YBC (P-6m2)
functional: MACE-MPA-0 (machine-learned potential)
highest zone-centre vibration of the computed cell: 665.4 cm⁻¹